DFT results

With r2SCAN-D4//ωB97X-D3(BJ), we obtain for the SiH3⁺ + Al(SiH3)2 + 2e⁻ fragmentation channel of gas-phase Al(SiH3)3 under electron impact (remark: not checked against measurements) an Eth (thermochemical, 0 K) of 11.00 eV.